{"formula": "copper oxide (CuO)", "sg": "I4/m, No. 87", "case": "(1 0 0) facet, 10.3 Å film", "xc": "WC", "N(E) within ~0.2 eV of E_F [states/eV per atom]": 0.584}